Q: What does r2SCAN + SOC + Boltzmann transport with a constant mean free path give for GaSe8Ta4 (space group F-43m, No. 216) (r2SCAN structure) (remark: the same calculation in r2SCAN missed its lab check)?
A: The ordinary weak-field Hall coefficient at 295 K (negative if electron-like) is -16.3 ×10⁻¹⁰ m³/C.

Task: estimate the rev-vdW-DF2 result for SiHMe3 adsorbed on Ir(111), with a quarter layer of O in fcc hollows (2×2) (coverage 0.98 per nm², intact) (remark: at best metastable, as a reacted form is lower in r2SCAN+rVV10).
Answer: shortest bond from adsorbate H to surface Ir 1.71 Å

Q: What does r²SCAN give for an O atom (bonded to 2 In and 1 Ga; to 2 In, 1 Ga and 1 Zn without the defect; 2.71 Å from the defect) at an O vacancy (charge 0; the missing O was bonded to 3 In and 1 Zn; nearest metals In at 1.4 Å, In at 2.0 Å, In at 2.7 Å, Zn at 2.7 Å and Ga at 3.1 Å) in amorphous InGaZnO4 (cooled at 3 K/ps) (remark: such values missed their lab check; a learned potential made the glass; it may ionize in a larger cell)?
A: The quadrupole coupling C_Q of ¹⁷O is 3.07 MHz and the field-gradient asymmetry η is 0.29.

Task: estimate the optB88-vdW//rev-vdW-DF2 result for decomposition of adsorbed CCHCHCC to adsorbed CHCC and adsorbed CHC on Al/Co-terminated CoAl(110) (remark: the same calculation in rev-vdW-DF2 missed its lab check).
Answer: activation barrier from the adsorbed reactant 1.71 eV